Computed values

We ran r2SCAN+rVV10//rev-vdW-DF2 on the reaction Rh(C2H4)(acac)* → Rh(acac)* + C2H4* on Rh(100) (acac: acetylacetonate) (remark: the same calculation in rev-vdW-DF2 missed its lab check) and found that its activation barrier from the adsorbed reactant is 0.63 eV. We ran HSE06 on C on O's site next to Lu on Hf's site in monoclinic HfO2 (space group P21/c) (charge +2, spin 1/2, on the O site with 3 Hf at a mean 2.08 Å, about C1 symmetry, nucleus: Lu with 6 O at 2.13 to 2.28 Å and 1 C at 2.65 Å, part of the defect, 2.65 Å from the atom with the most spin) and found that its net spin on the atom (in its Voronoi cell) is 0.000 electrons, its net d spin on the atom (in its PAW sphere) is -0.001 electrons and its net f spin on the atom (in its PAW sphere) is 0.001 electrons. We ran HSE06 on r2SCAN geometries on BAs (space group F-43m) doped with Be to 1.1×10²¹ cm⁻³ (3.12% substitution of B) (without spin-orbit coupling, periodic arrangement of neutral dopant atoms, undoped bulk r2SCAN cell dimensions) (remark: not checked against measurements) and found that its Fermi level below the valence band edge is 0.379 eV and its Fermi level below the conduction band edge is 2.110 eV. When solid Fe2(C9H20N3)2(hmds)2 (C9H20N3 has SMILES CCN(CC)C(=[N-])N(CC)CC) (molecular crystal, SG P1̄, 2 f.u./primitive cell) is calculated with rev-vdW-DF2 (remark: the crystal's bond lengths may be wrong, to judge by measurements), the mean Fe-N bond length is 1.908 Å, the mean bridged Fe-Fe distance is 2.435 Å, the shortest intermolecular C-H contact is 2.70 Å, the shortest intermolecular H-H contact is 2.16 Å and the shortest intermolecular C-C contact is 3.61 Å. When Zr(NEtMe)4 adsorbed on bare hexagonal La2O3(0001) (adsorbed as the whole molecule, 0.83 per square nanometre) is calculated with ωB97M-V//r2SCAN+rVV10 (remark: not checked against measurements), the adsorption energy (negative if bound) is -2.91 eV. We ran r2SCAN on a Zn atom (bonded to 4 O; 2.81 Å from the defect) at interstitial H (charge -1; as a hydroxyl; nearest metals Zn at 2.5 Å, Zn at 2.8 Å, In at 2.8 Å, In at 2.8 Å and Zn at 2.8 Å) in amorphous In-Ga-Zn-O (In:Ga:Zn = 5:1:3) (remark: such values missed their lab check; a learned potential made the glass; it may ionize in a larger cell; metals trap two of the electrons, and in HSE06 such forms are almost never as stable as charge +1; includes a lasting rearrangement of the glass) and found that its quadrupole coupling C_Q of ⁶⁷Zn is 22.3 MHz and its field-gradient asymmetry η is 0.35. We ran PBEsol on HSE06 geometries on Au on Si's site next to interstitial Mn in diamond cubic Si (space group Fd-3m) (charge +1, spin 3/2, about C3v symmetry, nucleus: Mn with 9 Si at 2.51 to 2.77 Å and 1 Au at 2.57 Å, part of the defect and with the most spin) (remark: may be spin-contaminated; sensitive to the k-mesh) and found that its net spin on the atom (in its Voronoi cell) is 2.936 electrons. We ran PBEsol on the band of the O-H stretch of hydrogen-bonded OH bonded to Si (the higher in wavenumber of 2 such; one mode per cell) at the reacting site after the step Si-O-H* + HfCl4 → Si-O-HfCl3* + HCl (earlier: SiCl4 binds at O-H and loses Cl as HCl, then H2O replaces the grafted group's Cl with OH, releasing HCl (three times)) on α-cristobalite SiO2(101) with 4.9 single silanols per nm² (1.6 nm² cell) (remark: such values missed their lab check in r2SCAN+rVV10; the product may have lower forms) and found that its harmonic wavenumber is 3244 cm-1. When the aqueous cleavage of the Si-O bond of Si(OSiH3)(OH)2-OSiH3 (a cluster model of SiO2) by water (4 further explicit waters, in pure water, associative path) is calculated with ωB97M-V/SMD//B3LYP-D4 (remark: this method missed its lab check), the electronic energy of the reactant complex relative to the separated reactants is -48.9 kJ/mol, the electronic energy of the first transition state relative to the separated reactants (Si-O forms) is -14.1 kJ/mol, the electronic energy of the first intermediate relative to the separated reactants (adduct) is -16.7 kJ/mol, the electronic energy of the second transition state relative to the separated reactants (2 H transfers) is 9.9 kJ/mol, the electronic energy of the second intermediate relative to the separated reactants (adduct) is -1.4 kJ/mol and the electronic energy of the third transition state relative to the separated reactants (H transfer) is 5.3 kJ/mol. We ran HSE06 on an O vacancy plus N close to the interface between monoclinic-phase HfO₂(001) and amorphous SiO₂ (distance to interface 1 = 5.9 Å, in m-HfO₂) (remark: one site in one model) and found that its net spin moment (charge state +2) is 1 μB, its length of the N atom's shortest bond, to O (charge state +2) is 1.370 Å, its intrinsic atomic orbital (IAO) charge of the N atom (charge state +2) is -0.32 e and its largest Hirshfeld spin of one atom, on N (charge state +2) is 0.61 μB. When water-induced Si–Ge bond scission in aqueous SiH₂(GeH₃)-GeH₃ (a molecular model of SiGe) (neat H₂O, associative path, 6 added explicit H₂O) is calculated with B3LYP-D4/C-PCM (remark: this method missed its lab check; ωB97M-V's barriers for Ge and SiGe are far above those from measured etch rates), the Gibbs energy rise at 25 °C (between the two points that set ωB97M-V's barrier) is 114.4 kJ/mol. We ran r2SCAN+rVV10 on a T-phase (P42/nmc) Hf₀.₅Zr₀.₅O₂ (001) film with 6 layers of metal ions and vacuum on both sides (cations ordered in alternating Hf and Zr planes, 2 NH₃ added to each face of the 26 Å² surface cell, Miller indices for a 3.6 × 3.6 × 5.2 Å cell) (remark: not checked against measurements; the bare film is only metastable; it may have no barrier to the lower form; only metastable) and found that its energy change from the bare film (per NH3 taken up, negative if favorable) is -0.914 eV. We ran r2SCAN+rVV10 on Ti_6/ML-MoSe₂ (ML = monolayer) (most favorable stacked or standing-up configuration) and found that its shortest Ti-Ti distance within the cluster is 2.32 Å, its shortest distance to a surface Se atom is 2.43 Å, its net Bader charge on the cluster is 2.96 e, its net Hirshfeld spin moment on the cluster is 0.8 μB and its adhesion energy against the free cluster frozen in this shape (positive if bound) is 6.59 eV. When an O atom (bonded to 3 In and 1 Ga; 2.55 Å from the defect) at interstitial H (charge +1; as a hydroxyl; nearest metals Ga at 2.5 Å, In at 2.6 Å, Ga at 2.6 Å, In at 2.7 Å and In at 2.8 Å) in amorphous In-Ga-Zn oxide (In:Ga:Zn = 3:2:1) is calculated with r2SCAN (remark: not checked against measurements; a learned potential made the glass; without the cell's charged background, about 0.2 eV higher per unit of positive charge; with the core hole its sign may differ), the initial-state O 1s binding-energy shift (relative to its element's mean in the defect-free film) is -0.11 eV and the initial-state O 1s binding-energy shift (relative to the same atom without the defect) is -0.05 eV. We ran rev-vdW-DF2 on the reaction SiH2I2* → SiH2I* + I* on Co/Si-terminated CoSi(100) precovered with 1.9 (EtCp) per nm² (1.56 nm² cell) (remark: not checked against measurements; it may split as it lands) and found that its reaction energy (each species adsorbed separately) is -0.80 eV. We ran r2SCAN on HSE06 geometries on interstitial H paired with a substitutional Mg dopant (Hᵢ–Mg_C) in carbon (space group Fd3̄m) (charge +1, spin 1, about C3v symmetry, nucleus: C with 4 C at 1.47 to 1.56 Å, 1.47 Å from the atom with the most spin, mean of 6 alike) and found that its net spin on the atom (in its Voronoi cell) is 0.009 electrons. When an otherwise bare amorphous InGaZnO₄ slab carrying 6.0 adsorbed HBr per nm² (surface unit cell of 1.16 nm²) is calculated with HSE06//r2SCAN+rVV10 (remark: a rebuilt layer, which a real surface needn't reach; one patch of a glass that a learned potential made), the shift of the vacuum level from the unmodified surface (against the potential deep in the slab) is 0.25 eV. We ran r2SCAN+rVV10//rev-vdW-DF2 on HI on N(CH₃)₂-precovered Mo(110) (4.5 N(CH₃)₂/nm²) (1.12 nm² surface supercell) (remark: the same calculation in rev-vdW-DF2 missed its lab check on clean surfaces; the layer rearranges into a higher form than its reference, and a lower one may exist) and found that its adsorption energy (negative if bound) is -0.49 eV. We ran r2SCAN on Ru substituting for Si at the Σ5 (310)[001] symmetric tilt grain boundary in fluorite NiSi₂ (Si substitutional site, 1.1 Å off the boundary plane, 1 solute/0.92 nm²) (remark: not checked against measurements) and found that its segregation energy from a substitutional site in bulk NiSi2 (negative if bound) is 0.31 eV. We ran PBEsol on HSE06 geometries on an Al vacancy paired with a Zr substitutional on Al (V_Al–Zr_Al) in aluminum nitride (charge 0, spin 1, about Cs symmetry, nucleus: Al with 4 N at 1.87 to 1.89 Å, 1.89 Å from the atom with the most spin, mean of 2 alike) and found that its quadrupole coupling eQVzz/h of ²⁷Al is 3.53 MHz and its net spin on the atom (in its Voronoi cell) is 0.004 electrons. When the etch step *AuF + *F → AuF2(g) (the Au is an adatom, and takes F from the terrace) on Au(111) at a terrace loading of 0.9 F/nm² (surface unit cell of 1.16 nm²) is calculated with rev-vdW-DF2//r2SCAN+rVV10 (remark: not checked against measurements; its electronic state is in doubt; the open-shell product is less sure), the overall barrier (largest rise from any state to a later one, desorption included) is 2.44 eV. When the dissociation of Ta(CH₃)₃Cl₂* into Ta(CH₃)₂Cl₂* and CH₃* on the Al-terminated Al₃Ta(110) slab precovered by CH₃ at 7.2 per nm² (1.4 nm² surface supercell) is calculated with harmonic transition-state theory on optB88-vdW//rev-vdW-DF2 (remark: the same calculation in rev-vdW-DF2 missed its lab check on clean surfaces' barriers; the layer has a lower arrangement that the search missed; the barrier may be too high, as the path starts above the reactants' lowest state; the layer rearranges into a higher form than its reference, and a lower one may exist; a lower path may have been missed; only an estimate, as no saddle converged; may be too fast, as any rise to the separated fragments isn't counted; DFT didn't follow the whole path), the log10 of the forward rate constant in s⁻¹ (200 °C) is -2.0, the log10 of the forward rate constant in s⁻¹ (300 °C) is 0.6, the log10 of the forward rate constant in s⁻¹ (400 °C) is 2.4 and the log10 of the reaction probability per collision from the gas (300 °C, if the layer doesn't block it) is -12.8. We ran r2SCAN on a Ge dangling bond (backed by two Si and one Ge) with Sb in place of the Ge near the interface of SiO2 on relaxed Si0.5Ge0.5(001) (0.9 Å into the Si0.5Ge0.5 from interface 1) (remark: one site in one model; shallow levels aren't counted) and found that its stable charge across the gap of Si0.5Ge0.5 is 0.00 e. We ran a mean-field microkinetic model on RPBE//rev-vdW-DF2 (worse than guessing on published processes) on thermal atomic layer deposition of Mo₂N from MoI₄ followed by (CH₃)₃CNH₂ on the Mo/N-terminated (001) surface of β-Mo₂N (doses: 10 Pa for 2 s then 100 Pa for 10 s, with 5 s purges) (remark: this model missed its lab check; the model lacks some of a nitride's states, so a lack of growth may be false; growth from the precursor alone may be false; no growth of Mo2N; that may be false, as this functional puts deposition too far uphill) and found that its net Mo growth per cycle (100 °C) is 0.00 atoms/nm², its net N growth per cycle (100 °C) is 0.00 atoms/nm², its net Mo growth per cycle (200 °C) is 0.00 atoms/nm² and its net N growth per cycle (200 °C) is 0.00 atoms/nm².